Computed values

DFT-r2SCAN run on monoclinic In5Pt2Zr4 (No. 10) finished: interband ε2 averaged over 800–2500 nm = 37
DFT-r2SCAN run on V2Fe3Zn (P4/mmm) finished: interband ε2 averaged over 800–2500 nm = 41
DFT-r2SCAN run on Hf2AuAl2 (P4/mbm) finished: interband ε2 averaged over 800–2500 nm = 22
DFT-r2SCAN run on orthorhombic Sn2PdSr (No. 63) finished: interband ε2 averaged over 800–2500 nm = 20
r²SCAN+rVV10 run on rhombohedral RhNiBa2 (No. 160) finished: interband ε2 averaged over 800–2500 nm = 22
DFT-r2SCAN run on orthorhombic InZnZr (No. 38) finished: interband ε2 averaged over 800–2500 nm = 33
DFT-r2SCAN run on tetragonal Ru2SrGe2B (No. 123) finished: interband ε2 averaged over 800–2500 nm = 17
DFT-r2SCAN run on tetragonal TaZrGe2Sb2 (No. 99) finished: interband ε2 averaged over 800–2500 nm = 17
DFT-r2SCAN run on rhombohedral CrV3Ta2 (No. 166) finished: interband ε2 averaged over 800–2500 nm = 40
DFT-r2SCAN run on Sc2Pt4AlSn (Amm2) finished: interband ε2 averaged over 800–2500 nm = 26
DFT-r2SCAN run on tetragonal AlGa3In4Sr2 (No. 115) finished: interband ε2 averaged over 800–2500 nm = 24
DFT-r2SCAN run on trigonal Rh3Mg2Sb (No. 164) finished: interband ε2 averaged over 800–2500 nm = 27
DFT-r2SCAN run on tetragonal SnMg2Sc (No. 123) finished: interband ε2 averaged over 800–2500 nm = 20
DFT-r2SCAN run on TiPd2Pt (P4/mmm) finished: interband ε2 averaged over 800–2500 nm = 29
DFT-r2SCAN run on tetragonal Ni9Cr2Nb (No. 123) finished: interband ε2 averaged over 800–2500 nm = 52
DFT-r2SCAN run on monoclinic Zn3Rh4Zr2 (No. 12) finished: interband ε2 averaged over 800–2500 nm = 35